{"compound": "a-SiO2 with a surface OH coverage of 4.1 per nm²", "system": "reaction O-H* + Hf(NMe2)4 → O-Hf(NMe2)3* + HNMe2 (Hf(NMe2)4 = tetrakis(dimethylamido)hafnium) at a full inhibitor layer of 2,2,6,6-tetramethyl-3,5-heptanedione (enol) (bound by Hthd + OH* → C11H19O2* + H2O; 1.4 per nm²), less one molecule per cell,, 1.45 nm² surface unit cell, gas-phase pressure of 10 Pa", "method": "transition-state theory on rev-vdW-DF2//r2SCAN+rVV10", "remark": "not checked against measurements; from a constrained structure, not a true saddle; one patch of a glass that a learned potential made; the slab has a lower form; with estimated vibrations", "Arrhenius activation energy of the reaction from the adsorbed state (250 °C) [eV]": 0.10, "log10 of the rate constant of the reaction from the adsorbed state in s⁻¹ (250 °C)": 12.1, "log10 of the reaction probability per collision (250 °C)": -2.1}
{"compound": "a-HfO2 with a surface OH coverage of 6.7 per nm²", "system": "reaction [C4H10O3P]H* + Hf(OtBu)4 → [C4H10O3P]Hf(OtBu)3* + tBuOH (Hf(OtBu)4 = tetrakis(tert-butoxo)hafnium) at a full inhibitor layer of butylphosphonic acid (bound by BuPO3H2 + OH* → PC4H10O3* + H2O; 3.3 per nm²), 1.19 nm² surface unit cell, gas-phase pressure of 10 Pa", "method": "transition-state theory on ωB97M-V//r2SCAN+rVV10", "remark": "not checked against measurements; crowded by its periodic images; one patch of a glass that a learned potential made; with estimated vibrations", "Arrhenius activation energy of the reaction from the adsorbed state (250 °C) [eV]": 1.21, "log10 of the rate constant of the reaction from the adsorbed state in s⁻¹ (250 °C)": -1.3}
{"compound": "amorphous Si3N4 with 4.3 NH2 and 4.3 NH per nm²", "system": "reaction [C5H7O2]* + Ru(cymene)(chd) → [C5H7O2]Ru(cymene)* + chd (Ru(cymene)(chd) = (1,3-cyclohexadiene)(p-cymene)ruthenium) at a full inhibitor layer of acetylacetone (enol) (bound by Hacac + NH2* → C5H7O2* + NH3; 3.4 per nm²), less one molecule per cell,, 1.16 nm² cell, gas at 10 Pa", "method": "transition-state theory on HSE06-D3(BJ)//r2SCAN+rVV10", "remark": "not checked against measurements; crowded by its periodic images; from a constrained structure, not a true saddle; its edge-sharing tetrahedra may be unusually reactive; one patch of a glass that a learned potential made; the products lie above the transition state; the slab has a lower form; with estimated vibrations", "Arrhenius activation energy of the reaction from the adsorbed state (250 °C) [eV]": 2.87, "log10 of the rate constant of the reaction from the adsorbed state in s⁻¹ (250 °C)": -13.5}
{"compound": "a-Al2O3 with a surface OH coverage of 7.2 per nm²", "system": "reaction [C4H10O3P]* + Ru(tmm)(CO)3 → [C4H10O3P]Ru(tmm)(CO)2* + CO (Ru(tmm)(CO)3 = tricarbonyl(trimethylenemethane)ruthenium) at a full inhibitor layer of butylphosphonic acid (bound by BuPO3H2 + OH* → PC4H10O3* + H2O; 5.4 per nm²), less one molecule per cell,, 1.11 nm² surface unit cell, gas-phase pressure of 10 Pa", "method": "transition-state theory on optB88-vdW//r2SCAN+rVV10", "remark": "not checked against measurements; one patch of a glass that a learned potential made; the reference layer relaxed to a lower form; the slab has a lower form; with estimated vibrations", "Arrhenius activation energy of the reaction from the adsorbed state (250 °C) [eV]": 1.53, "log10 of the rate constant of the reaction from the adsorbed state in s⁻¹ (250 °C)": -2.8, "log10 of the reverse rate constant in s⁻¹ (250 °C)": 11.2, "Arrhenius activation energy of desorption of the gaseous product (250 °C) [eV]": 0.39, "log10 of the rate constant of desorption of the gaseous product in s⁻¹ (250 °C)": 11.3, "log10 of the reaction probability per collision (250 °C)": -13.9}
{"compound": "clean (111) surface of copper", "system": "reaction MoCl5 → MoCl4* + Cl*, 0.88 nm² surface unit cell, gas-phase pressure of 10 Pa", "method": "transition-state theory on optB88-vdW//r2SCAN+rVV10", "remark": "r2SCAN+rVV10 missed its lab check on sticking probabilities", "Arrhenius activation energy of the reaction from the adsorbed state (250 °C) [eV]": 0.24, "log10 of the rate constant of the reaction from the adsorbed state in s⁻¹ (250 °C)": 10.4, "log10 of the reverse rate constant in s⁻¹ (250 °C)": 8.7, "log10 of the forward rate per site in s⁻¹, ignoring the reverse reaction (250 °C)": 4.1}
{"compound": "clean (0001) surface of ruthenium", "system": "reaction Ru(chd)(CO)3 → C9H7O3Ru* + H* (by C-H scission; Ru(chd)(CO)3 = tricarbonyl(1,3-cyclohexadiene)ruthenium) at a full inhibitor layer of ethanol (bound by EtOH → C2H5O* + ½ H2; 5.7 per nm²), less one molecule per cell,, 1.57 nm² surface unit cell, gas-phase pressure of 10 Pa", "method": "transition-state theory on rev-vdW-DF2//r2SCAN+rVV10", "remark": "not checked against measurements; an unconfirmed saddle; the inhibitors move aside, over an unknown barrier; with estimated vibrations", "Arrhenius activation energy of the reaction from the adsorbed state (250 °C) [eV]": 1.01, "log10 of the rate constant of the reaction from the adsorbed state in s⁻¹ (250 °C)": 0.5, "log10 of the reverse rate constant in s⁻¹ (250 °C)": 4.7, "log10 of the reaction probability per collision (250 °C)": -12.8}
{"compound": "bare W(110)", "system": "reaction HfCl4 → HfCl3* + Cl* at a full inhibitor layer of C6H6 (bound by C6H6 → C6H5* + ½ H2; 2.7 per nm²), less one molecule per cell,, 1.48 nm² cell, gas at 10 Pa", "method": "transition-state theory on rev-vdW-DF2//r2SCAN+rVV10", "remark": "not checked against measurements; from a constrained structure, not a true saddle; with estimated vibrations", "Arrhenius activation energy of the reaction from the adsorbed state (250 °C) [eV]": 0.04, "log10 of the rate constant of the reaction from the adsorbed state in s⁻¹ (250 °C)": 12.8, "log10 of the forward rate per site in s⁻¹, ignoring the reverse reaction (250 °C)": 4.1}
{"compound": "Cu2O(100) with 5.6 bridging OH per nm² (a model of copper's native oxide)", "system": "reaction C4H12NOSi* + H2O → C4H13NOSi + OH* at a full inhibitor layer of bis(dimethylamino)dimethylsilane (bound by SiMe2(NMe2)2 + H* → SiC4H12N* + C2H7N; 1.4 per nm²), 1.43 nm² cell, gas at 10 Pa", "method": "transition-state theory on rev-vdW-DF2//r2SCAN+rVV10", "remark": "r2SCAN+rVV10 missed its lab check on layers' densities and losses; the saddle may be that of another motion", "Arrhenius activation energy of the reaction from the adsorbed state (250 °C) [eV]": 1.38, "log10 of the rate constant of the reaction from the adsorbed state in s⁻¹ (250 °C)": 0.0, "log10 of the reverse rate constant in s⁻¹ (250 °C)": 12.3, "log10 of the reaction probability per collision (250 °C)": -11.8}